compound  space group  functional  remark  result
P63mc BeO(11-20) on P42/mnm MgF2(100)  -  r2SCAN+rVV10 with HSE06 band edges  -  valence band offset (BeO relative to MgF<sub>2</sub>) 2.48 eV; conduction band offset (BeO relative to MgF<sub>2</sub>) 2.45 eV
amorphous SiO2/HfO2 with an oxide layer of 75% Ga and 25% Ho  -  DFT (r2SCAN)  a learned potential made the glass  V<sub>th</sub> shift 0.002 V; increase in stack thickness 2.18 Å; E<sub>form</sub> per cation w.r.t. crystalline oxide 0.209 eV
monoclinic NdS<sub>2</sub> (100)/cubic AgCl (100) stack  -  r2SCAN+rVV10 with HSE06 band edges  4f levels left out  valence band offset (NdS<sub>2</sub> relative to AgCl) 0.641 eV; conduction band offset (NdS<sub>2</sub> relative to AgCl) -0.702 eV
cubic AuZn (100) on cubic CaO (100), fit 2  -  r2SCAN+rVV10 with HSE06 band edges  this method failed a lab check: a barrier's change between two metals on one substrate  electron injection barrier 1.42 eV; hole injection barrier 3.89 eV
P-3m1 MgO2H2(0001) on C2/m Ga4GeO8(20-1)  -  r2SCAN+rVV10 with HSE06 band edges  -  valence band offset (MgO<sub>2</sub>H<sub>2</sub> relative to Ga<sub>4</sub>GeO<sub>8</sub>) 3.32 eV; conduction band offset (MgO<sub>2</sub>H<sub>2</sub> relative to Ga<sub>4</sub>GeO<sub>8</sub>) 5.61 eV
interface of PbTiO<sub>3</sub> with K<sub>0.5</sub>Na<sub>0.5</sub>NbO<sub>3</sub>, strained to KSbO<sub>3</sub> (001)  -  a dielectric-dependent hybrid + spin-orbit coupling  -  valence band offset (PbTiO<sub>3</sub> relative to K<sub>0.5</sub>Na<sub>0.5</sub>NbO<sub>3</sub>) 1.01 eV; calculated energy gap of PbTiO<sub>3</sub> 2.42 eV; calculated energy gap of K<sub>0.5</sub>Na<sub>0.5</sub>NbO<sub>3</sub> 3.01 eV
F-43m GaSb(110) on Pm-3m Mg3NF3(100)  -  r2SCAN+rVV10  -  work per unit area to separate the interface into two free surfaces 0.444 J m-2; shortest interatomic distance across the interface 2.08 Å; interfacial dipole shift 1.14 eV
(001)-oriented triclinic Cu<sub>13</sub>Ag<sub>7</sub> surface  P1, no. 1  DFT (r2SCAN)  -  surface energy 1.13 J m-2
R3m InGaZnO4(11-20) on P2/c ScTaO4(010)  -  r2SCAN+rVV10 with HSE06 band edges  -  valence band offset (InGaZnO<sub>4</sub> relative to ScTaO<sub>4</sub>) 0.608 eV; conduction band offset (InGaZnO<sub>4</sub> relative to ScTaO<sub>4</sub>) -2.20 eV
ML InSe/Re (0001) interface  -  r2SCAN+rVV10 with HSE06 band edges  the sheet didn't stay whole; this method failed a lab check: a barrier's change between two contacts, against spectra  electron injection barrier 0.738 eV; hole injection barrier 1.67 eV
R-3m TlBiS2(0001) on I-42d CuInSe2(101)  -  r2SCAN+rVV10  -  work per unit area to separate the interface into two free surfaces 0.386 J m-2; shortest interatomic distance across the interface 2.71 Å; interfacial dipole shift -0.308 eV
tetragonal TiGa<sub>3</sub> (001) on cubic Cu<sub>3</sub>NbS<sub>4</sub> (100)  -  r2SCAN+rVV10 with HSE06 band edges  this method failed a lab check: a barrier's change between two metals on one substrate  electron injection barrier 0.738 eV; hole injection barrier 1.84 eV
R-3m RbTbSe2(0001) on R-3c Al2O3(0001), fit 2  -  r2SCAN+rVV10 with HSE06 band edges  4f levels left out  valence band offset (RbTbSe<sub>2</sub> relative to Al<sub>2</sub>O<sub>3</sub>) 4.56 eV; conduction band offset (RbTbSe<sub>2</sub> relative to Al<sub>2</sub>O<sub>3</sub>) -1.09 eV
Fm-3m Ag(110) on I-42d MgGeAs2(110)  -  r2SCAN+rVV10 with HSE06 band edges  this method failed a lab check: a barrier's change between two metals on one substrate  electron injection barrier 0.943 eV; hole injection barrier 0.570 eV
AlGa/a-Al<sub>2</sub>O<sub>3</sub> interface  -  DFT (r2SCAN)  a learned potential made the glass; this method failed a lab check: effective work function on HfO₂  effective gate work function φ<sub>m</sub>,eff 3.77 eV
cubic CsF (100) grown on tetragonal Ba<sub>2</sub>SnO<sub>4</sub> (001)  -  r2SCAN+rVV10  -  work per unit area to separate the interface into two free surfaces 0.791 J m-2; shortest interatomic distance across the interface 2.72 Å; interfacial dipole shift -0.838 eV
cubic TaN (100) grown on cubic BeS (100)  -  r2SCAN+rVV10  this method failed a lab check: work of separation  work per unit area to separate the interface into two free surfaces 1.54 J m-2
orthorhombic InGaN<sub>2</sub> (010) [wurtzite (10-10)] grown on cubic Si (100), fit 2  -  r2SCAN+rVV10  -  work per unit area to separate the interface into two free surfaces 2.28 J m-2; shortest interatomic distance across the interface 1.78 Å; interfacial dipole shift -0.548 eV
P-4m2 InGaAs2(100) [zincblende (110)] on Cmce Ba2PdF6(100)  -  r2SCAN+rVV10 with HSE06 band edges  -  valence band offset (InGaAs<sub>2</sub> relative to Ba<sub>2</sub>PdF<sub>6</sub>) 3.27 eV; conduction band offset (InGaAs<sub>2</sub> relative to Ba<sub>2</sub>PdF<sub>6</sub>) -0.196 eV
hexagonal Hf<sub>3</sub>Rh<sub>2</sub>In<sub>3</sub>  P-62m, no. 189  DFT (r2SCAN)  -  r2SCAN-calculated adhesion work W<sub>adh</sub> at the interface with MgO(001) 0.93 J m-2; r2SCAN ratio of work of adhesion on MgO(001) to work of cohesion 0.29
cubic ZrCu<sub>2</sub>Zn  Fm-3m, no. 225  DFT (r2SCAN)  -  r2SCAN work of adhesion to Ru(0001) 3.81 J m-2
α-Al (111) on rhombohedral LaCuO<sub>2</sub> (01-12)  -  r2SCAN+rVV10 with HSE06 band edges  this method failed a lab check: a barrier's change between two metals on one substrate  electron injection barrier 1.10 eV; hole injection barrier 2.72 eV
P21/c HfO2(10-1) on P-3m1 Pr2O2Se(01-11)  -  r2SCAN+rVV10  -  work per unit area to separate the interface into two free surfaces 1.41 J m-2; shortest interatomic distance across the interface 2.10 Å; interfacial dipole shift 1.02 eV
cubic NbN (100) grown on tetragonal BAsO<sub>4</sub> (100)  -  r2SCAN+rVV10  -  shortest interatomic distance across the interface 1.93 Å; interfacial dipole shift -3.09 eV